At the r2SCAN+rVV10 level, Ge(AsO4)(OH)·H2O (space group P-1) shows an atomic volume of 10.0 Å³/atom.